First-principles data

rhombohedral NaLuS₂(101̄4) deposited on cubic SrZrO₃(110)
functional: r2SCAN+rVV10
work of separation: 1.00 J m⁻²
shortest nearest-neighbor distance across the interface: 2.08 Å
interface dipole Δ: 0.506 eV

cubic GaSb(100) deposited on cubic KMnF₃(100)
functional: r2SCAN+rVV10
work of separation: 0.597 J m⁻²
shortest nearest-neighbor distance across the interface: 2.01 Å
interface dipole Δ: 1.12 eV

trigonal Ni₂In₃(011̄1) deposited on stannite Cu₂CdSnTe₄(001)
functional: r2SCAN+rVV10
remark: this method failed a lab check: work of separation
work of separation: 0.925 J m⁻²

cubic NaBr(110) deposited on orthorhombic Ca₂SnO₄(010), coincidence cell 2
functional: r2SCAN+rVV10
work of separation: 1.09 J m⁻²
shortest nearest-neighbor distance across the interface: 2.22 Å
interface dipole Δ: 0.697 eV

Fd-3m Y2Ti2O7(110) on Fm-3m RbH(110)
functional: r2SCAN+rVV10
work of separation: 0.767 J m⁻²
shortest nearest-neighbor distance across the interface: 1.81 Å
interface dipole Δ: 0.288 eV

orthorhombic MgSiN₂(010) deposited on cubic BN(100), coincidence cell 2
functional: r2SCAN+rVV10
work of separation: 4.70 J m⁻²
shortest nearest-neighbor distance across the interface: 1.42 Å
interface dipole Δ: -0.689 eV

Ag(111) coating on scheelite-type CaWO₄(112)
functional: r2SCAN+rVV10
remark: this method failed a lab check: a work of adhesion's change between two substrates
work of separation: 0.530 J m⁻²
W_adh (upper limit 2 × metal surface energy): 0.526 J m⁻²
contact angle θ: 125 degrees

Os(0001) coating on HfO₂(101) (tetragonal zirconia type)
functional: r2SCAN+rVV10
remark: this method failed a lab check: a work of adhesion's change between two substrates
work of separation: 1.50 J m⁻²
W_adh (upper limit 2 × metal surface energy): 1.50 J m⁻²
contact angle θ: 126 degrees